First-principles data

Calculations on orthorhombic cesium silver tantalum selenide Cs2AgTaSe4 (No. 70) (+1% uniaxial strain parallel to [010]) with optPBE-vdW yield an elastic strain energy of 0.151 meV atom⁻¹ and an applied uniaxial stress (σ > 0 for tension) of 0.151 GPa.
Calculations on Li2LaAlO4 (I-42m) (+0.8% biaxial strain in the (110) plane) with GGA-PBEsol yield a V/N of 11.2 Å3/atom.